Calculated properties

| formula | symmetry | case | theory | remark | result |
|---|---|---|---|---|---|
| TiTaCN | R3m | - | PBE | - | density of states within about 0.4 eV of the Fermi level 0.324 states/eV per atom |
| cadmium monoantimonide(010) | Pbca | 8.2 Å film | r²SCAN | doubtful: it includes the strain energy of another functional's geometry | surface energy 0.4 J/m² |